GGA-PBEsol predicts that Rb2ZrI3Br3 (R-3m) (SL with (m, n) = (2, 2)) has an enthalpy of formation of -1.60 eV/atom. RPA@PBEsol predicts that Ni2MnFe (P4/mmm) (SL with (m, n) = (1, 1)) (remark: not the ground state; doubtful: it includes the strain energy of another functional's geometry) has an enthalpy of formation of 0.03 eV/atom. vdW-DF3-opt2 predicts that PdSeS (P212121) (remark: doubtful: it includes the strain energy of another functional's geometry) has an enthalpy of formation of -0.31 eV/atom. HSE06 gives AgGaSeS (Pmm2) (SL with (m, n) = (1, 1)) an enthalpy of formation of -0.57 eV/atom. PET-OMAD-S (machine-learned potential) gives AlGaSnBi2 (P4/nmm) (1 + 1 superlattice) an enthalpy of formation of 0.13 eV/atom. MACE-MPA-0 (machine-learned potential) gives ordered Hf0.5Ti0.5Ag (Pmm2) (SL with (m, n) = (3, 3)) an enthalpy of formation of -0.08 eV/atom. GGA-PBEsol predicts that TaNbAu8Ag2 (P4/mmm) (SL with (m, n) = (2, 2)) has an enthalpy of formation of -0.09 eV/atom. WC predicts that YCoFeSi2 (I-4m2) (remark: doubtful: it includes the strain energy of another functional's geometry) has an enthalpy of formation of -0.82 eV/atom. RPA@r²SCAN gives CoNi2InSb (P-6m2) (remark: doubtful: it includes the strain energy of another functional's geometry) an enthalpy of formation of -0.02 eV/atom. GGA-PBEsol gives MoWB2O8 (P-4) (SL with (m, n) = (1, 1)) an enthalpy of formation of -1.96 eV/atom. r²SCAN predicts that SrNiAu2 (R3m) has an enthalpy of formation of -0.38 eV/atom. MS-B86bl gives Hf4Ga2BC (R3m) (SL with (m, n) = (1, 1)) (remark: doubtful: it includes the strain energy of another functional's geometry) an enthalpy of formation of -0.59 eV/atom.